| Formula | Space group | System | measured | Theory | Remark | Result |
|---|---|---|---|---|---|---|
| wurtzite-structure AlN containing 16.7 at.% gallium and 16.7 at.% lanthanum relative to total cations | - | relaxed lattice parameters and positions (zero stress), one Al$_{32}$Ga$_{8}$La$_{8}$N$_{48}$ SQS, no configurational averaging | - | DFT-HSE06 | this method missed its lab check | calculated E$_{g}$ (counting any defect levels) 3.34 eV |
| baddeleyite-type HfO$_{2}$ | - | B in an interstitial position, charge +2, spin 1/2, about C1 symmetry, nucleus: O with 1 B at 1.44 Å and 3 Hf at 2.15 to 2.26 Å, 1.44 Å from the atom with the most spin | - | PBEsol on HSE06 geometries | this charge is never the stable one | isotropic ¹⁷O hyperfine constant A$_{iso}$ -26.9 MHz; anisotropic ¹⁷O hyperfine coupling constant b (A∥ = a + 2b) -10.0 MHz; ¹⁷O quadrupole coupling constant -2.72 MHz; spin density integrated over the atom's Voronoi cell 0.065 electrons |
| gas-phase dissociative ionization e⁻ + BMe2(NEt2) → BMe2 + NEt2⁺ (rearranged) + 2 e⁻ | - | - | - | r2SCAN-D4//ωB97X-D3(BJ) | not checked against measurements | thermochemical onset at 0 K 10.11 eV |
| amorphous SiO2 with 4.1 F per nm² | - | etch step (*O)SiF3 + CHF3(g) → *OCHF2 + SiF4(g) (CHF3 breaking the last Si-O back bond; once the site has reacted with 1 HF), at the Si that starts bonded to F at 1.56, F at 1.57, F at 1.57 and O at 1.61 Å, whose 1.61 Å bond breaks, 1.45 nm² cell | - | HSE06-D3(BJ)//r2SCAN+rVV10 with a ωB97M-V cluster correction | r2SCAN+rVV10 missed its lab check on barriers; one patch of a glass that a learned potential made; one site of one small amorphous model; the surface is metastable, as it has a lower form | E$_{a}$ (from the adsorbed state) 2.57 eV; transition-state energy relative to the separated reactants 2.39 eV; E$_{a}$,rev (from adsorbed products) 2.62 eV; overall reaction barrier, taken as the greatest climb from any state to a later one on the energy profile including desorption 2.57 eV |
| (10$\bar{1}$0)-oriented Pd$_{2}$Si surface | P$\bar{6}$2m | outer planes as cut: Pd2Si/Pd/Si/Pd at depths of 0.0/1.5/1.9/2.2 Å | Pd2Si (P-62m): work function = 5.1 eV (approximate mid-value of reported values) | optB88-vdW//rev-vdW-DF2 | not checked against measurements | work function 4.89 eV |
| wurtzite-structure Al$_{0.67}$Sc$_{0.33}$N containing 8.33 at.% zinc and 8.33 at.% hafnium relative to total cations | - | relaxed lattice parameters and positions (zero stress), one Al$_{24}$Sc$_{16}$Hf$_{4}$Zn$_{4}$N$_{48}$ SQS, no configurational averaging | - | DFT-r2SCAN | - | longitudinal sound velocity v$_{33}$^D 7.34 km/s |
| amorphous In-Zn oxide (In:Zn = 1:3) | - | O atom (bonded to 3 In and 1 Zn; 3.19 Å from the defect) at an O vacancy (charge +2; the missing O was bonded to 2 In and 2 Zn; nearest metals In at 2.1 Å, Zn at 2.6 Å, Zn at 2.6 Å, In at 2.7 Å and Zn at 3.2 Å) | - | LAK on r2SCAN geometries | such values missed their lab check; a learned potential made the glass; includes a lasting rearrangement of the glass | C_Q(¹⁷O) 3.54 MHz |
| single Ir adatom at an A-type step on Ir(111) with Mn in every other edge site | - | - | - | transition-state theory on RPBE with PBEsol's prefactor | the same calculation in r2SCAN+rVV10 missed its lab check on barriers; the adatom is metastable, as it's lower once it enters or rearranges the surface; the added element's arrangement is assumed | intralayer hop rate per path on the terrace, 25 °C 220000 s⁻¹; intralayer hop rate per path on the terrace, 100 °C 6e+06 s⁻¹; intralayer hop rate per path on the terrace, 250 °C 2.5e+08 s⁻¹; intralayer hop rate per path on the terrace, 400 °C 2e+09 s⁻¹ |
| amorphous Al$_{2}$O$_{3}$ with 7.2×10¹⁴ OH/cm² | - | tricarbonyl(cycloheptatriene)molybdenum adsorbed on a full inhibitor layer of ethanol (bound by EtOH + OH* → C2H5O* + H2O; 5.4 per nm²), A = 1.11 nm² per cell | - | transition-state theory on HSE06-D3(BJ)//r2SCAN+rVV10 | not checked against measurements; one patch of a glass that a learned potential made; the slab has a lower form; with estimated vibrations | Arrhenius desorption activation energy of the intact molecule at 250 °C 0.55 eV; log10 k$_{des}$ (k$_{des}$ in s⁻¹) for desorption of the intact molecule at 150 °C 11.4; log10 k$_{des}$ (k$_{des}$ in s⁻¹) for desorption of the intact molecule at 250 °C 12.7 |
| the gas-phase ion-pair formation e⁻ + CoF → Co⁺ + F⁻ + e⁻ | - | - | - | CCSD(T)//ωB97X-D3(BJ) | not checked against measurements; a ground state's spin is unsure | thermochemical onset at 0 K 8.88 eV |
| rutile-type TiO$_{2}$ with 1 Ta on the Ti sublattice and 1 N on the O sublattice per 8-formula-unit cell | - | most stable configuration found, cell and ions fully relaxed, Cm symmetry | - | DD-PBE0 on r2SCAN+rVV10 geometries | not checked against measurements | calculated E$_{g}$ 2.88 eV |
| Mo | Im$\bar{3}$m | Ti_Mo-N_i pair, 108-site supercell, pair separation 2.15 Å, 4 common host neighbors, N coordinated by 5 Mo | - | PBEsol on rescaled r2SCAN geometries | not checked against measurements; the interaction reaches far, so further shells and periodic images may matter | pair binding energy (positive when binding is favorable) 0.408 eV |
| amorphous phase of InGaZnO$_{4}$ (3 K/ps quench) | - | Ga atom (bonded to 5 O; 3.89 Å from the defect) at an O vacancy (charge +2; the missing O was bonded to 1 In, 1 Ga and 2 Zn; nearest metals Ga at 1.9 Å, In at 2.1 Å, Zn at 2.5 Å, Zn at 2.5 Å and In at 3.7 Å) | - | DFT-r2SCAN | not checked against measurements; a learned potential made the glass; without the cell's charged background, about 0.2 eV higher per unit of positive charge; with the core hole its sign may differ | Ga 1s binding energy shift without final-state effects, relative to the Ga average in the defect-free film 0.34 eV; initial-state Ga 1s core-level shift (CLS) from the same atom's binding energy in the pristine structure 0.47 eV |
| amorphous phase of In-Ga-Zn-O with 1:1:4 cation stoichiometry | - | O atom (bonded to 2 In and 2 Zn; 2.39 Å from the defect) at an O vacancy holding one H (charge -1; as H on metal; the missing O was bonded to 1 In and 3 Zn; nearest metals Ga at 1.5 Å, In at 1.8 Å, Zn at 2.5 Å, Zn at 2.6 Å and Zn at 3.3 Å) | - | HSE06 on r2SCAN geometries | such values missed their lab check; a learned potential made the glass; metals trap two of the electrons, and in HSE06 such forms are almost never as stable as charge +1 | C_Q(¹⁷O) -3.90 MHz |
| the reaction MoF5(g) + 13/4 SiH4(g) → MoSi2(s) + 5/4 SiF4(g) + 13/2 H2(g) | - | - | - | optB88-vdW//rev-vdW-DF2 | this method missed its lab check, putting depositions too far uphill | electronic energy change of the reaction, ΔE -7.04 eV; ΔG$_{rxn}$ (200 °C, each gas at 1 bar) -8.55 eV; ΔG$_{rxn}$ (300 °C, each gas at 1 bar) -8.83 eV; ΔG$_{rxn}$ (400 °C, each gas at 1 bar) -9.13 eV |
| β-Si$_{3}$N$_{4}$(0001) with 6.0 NH$_{2}$/nm² and 6.0 NH/nm² | - | band of the symmetric N-H stretch of weakly hydrogen-bonded NH2 bonded to Si (2 modes per cell) at the reacting site before the step N-H* + SiMe2(NMe2)2 → N-SiMe2(NMe2)* + HNMe2, in-plane cell area of 1.5 nm² | - | r2SCAN+rVV10 | such values missed their lab check in r2SCAN+rVV10; rough for a hydrogen-bonded group | anharmonic frequency (Morse estimate) 3339 1/cm |